Cd2HgS2Se2Zn (No. 25) by HSE06 => calculated density 5.744 g/cm3, mean distance to the closest neighbouring atom 2.496 Å, unit-cell edge length a 4.152 Å, cell parameter along the b axis 8.380 Å, cell parameter along the c axis 5.924 Å, average distance d_avg from Se to the 4 nearest atoms 2.599 Å